At the HSE06 level, a neutral H interstitial in Sc4Pd2AgIn in R-3m (32-atom cell, from the pure elements) (remark: doubtful: it includes the strain energy of another functional's geometry) shows a formation energy of -0.1 eV.